Compound	Symmetry	Method	Mean atomic volume [Å³ per atom]
PtGe$_{3}$Se$_{3}$Te	P4/mmm, No. 123	DFT-PBEsol	20.9
Al$_{2}$W$_{3}$Ti$_{3}$C$_{4}$	P3m1, No. 156	PET-OMAD-S (machine-learned potential)	12.0